Compound & Space group & Case & Method & Calculated energy gap [eV] \\
\hline
Sn$_2$CdMgO$_6$ & R3 & (10$\bar{1}$0) plane strained biaxially by +1.5% & HSE06@PBE & 3.25 \\